DFT results

DFT (r2SCAN) gives La$_6$CoRhIn$_2$ (P$\bar{1}$, #2) an avg. Bader charge (La) of 1.12 e, an avg. Bader charge (Co) of -1.42 e, an avg. Bader charge (Rh) of -1.57 e and an avg. Bader charge (In) of -1.87 e.
DFT (r2SCAN) predicts that Pd$_4$Cu$_5$ (I4/mmm, #139) has an avg. Bader charge (Pd) of -0.24 e and an avg. Bader charge (Cu) of 0.19 e.
r2SCAN+rVV10 predicts that C14H18O8 (P21) has an avg. Bader charge (C) of 0.58 e, an avg. Bader charge (H) of 0.08 e and an avg. Bader charge (O) of -1.19 e.
DFT (r2SCAN) gives CNAS (Ca$_3$Al$_3$NbSi$_2$O$_{14}$) an avg. Bader charge (Ca) of 1.66 e, an avg. Bader charge (Al) of 2.57 e, an avg. Bader charge (Nb) of 2.91 e, an avg. Bader charge (Si) of 3.31 e and an avg. Bader charge (O) of -1.59 e.
r2SCAN+rVV10 predicts that SrCu$_2$F$_8$ (C2/m, #12) has an avg. Bader charge (Sr) of 1.77 e, an avg. Bader charge (Cu) of 1.61 e and an avg. Bader charge (F) of -0.62 e.
r2SCAN+rVV10 gives LiInSnCl$_6$ (P$\bar{3}$1c, #163) an avg. Bader charge (Li) of 0.91 e, an avg. Bader charge (In) of 1.75 e, an avg. Bader charge (Sn) of 1.40 e and an avg. Bader charge (Cl) of -0.68 e.
DFT (r2SCAN) gives Ce$_2$Co$_{12}$P$_7$ (P$\bar{6}$, #174) an avg. Bader charge (Ce) of 1.49 e, an avg. Bader charge (Co) of 0.14 e and an avg. Bader charge (P) of -0.67 e.
DFT (r2SCAN) predicts that Sr$_2$RhCuAl$_4$ (Amm2, #38) has an avg. Bader charge (Sr) of 1.32 e, an avg. Bader charge (Rh) of -3.52 e, an avg. Bader charge (Cu) of -2.33 e and an avg. Bader charge (Al) of 0.80 e.
DFT (r2SCAN) predicts that La3ZrAl8 (R3m) has an avg. Bader charge (La) of 1.06 e, an avg. Bader charge (Zr) of 1.06 e and an avg. Bader charge (Al) of -0.53 e.
DFT (r2SCAN) gives Ag2MgSiS4 (I-42m) an avg. Bader charge (Ag) of 0.43 e, an avg. Bader charge (Mg) of 1.68 e, an avg. Bader charge (Si) of 2.68 e and an avg. Bader charge (S) of -1.31 e.
r2SCAN+rVV10 gives ZrBi2 (C2/m) an avg. Bader charge (Zr) of 1.32 e and an avg. Bader charge (Bi) of -0.66 e.
DFT (r2SCAN) gives CaLa$_2$PtO$_6$ (P2$_1$/c, #14) an avg. Bader charge (Ca) of 1.54 e, an avg. Bader charge (La) of 2.15 e, an avg. Bader charge (Pt) of 1.57 e and an avg. Bader charge (O) of -1.23 e.
r2SCAN+U gives Ba3Mn2TiO9 (P63/mmc) an avg. Bader charge (Ba) of 1.60 e, an avg. Bader charge (Mn) of 1.96 e, an avg. Bader charge (Ti) of 2.36 e and an avg. Bader charge (O) of -1.23 e.
r2SCAN+U predicts that BaCr$_2$PaO$_8$ (P$\bar{1}$, #2) has an avg. Bader charge (Ba) of 1.68 e, an avg. Bader charge (Cr) of 2.06 e, an avg. Bader charge (Pa) of 3.03 e and an avg. Bader charge (O) of -1.10 e.
DFT (r2SCAN) gives Hf$_6$ZnGa (P4/mmm, #123) an avg. Bader charge (Hf) of 0.43 e, an avg. Bader charge (Zn) of -1.19 e and an avg. Bader charge (Ga) of -1.39 e.
DFT (r2SCAN) gives Co$_3$Pt$_5$ (P4/mmm, #123) an avg. Bader charge (Co) of 0.63 e and an avg. Bader charge (Pt) of -0.38 e.